Simulation summary

1. WMoCo2 (Cmmm): MACE-MPA-0 (machine-learned potential) Voigt–Reuss–Hill shear modulus 102.5 GPa, Young's modulus E in the Hill approximation 273.9 GPa, ν_VRH 0.336, aggregate compressional wave velocity VP 5.724 km s⁻¹, transverse sound velocity vt of the polycrystalline aggregate 2.843 km s⁻¹, Debye temperature from elastic wave velocities 403.8 K